Computed values

Q: What does MACE-MPA-0+D3(BJ) (machine-learned potential) give for K3AlGa2Sb3H3 (Cm)?
A: The formation enthalpy is -0.4 eV per atom.

Q: What does MACE-MPA-0 (machine-learned potential) give for LaZrZn6 (P-6m2)?
A: The formation enthalpy is -0.2 eV per atom.